Calculated properties

We ran PBEsol on PbTe in P63/mmc (-1.6% uniaxial strain along [11-20]) and found that its calculated band-gap energy is 0.00 eV. Measurements on unstrained PbTe (phase not stated) find a band gap of 0.29 eV (300 K, thermal band gap).
We ran HSE06 on Be2CdZnSe4 in P3m1 and found that its calculated band-gap energy is 2.30 eV.
When Ba2HFI2 in P-4m2, tetragonal (on the lattice of Ba2HFBr2) is calculated with r2SCAN, the calculated band-gap energy is 3.86 eV.
When TiSiC2 in R3m, rhombohedral is calculated with HSE06, the calculated band-gap energy is 2.10 eV.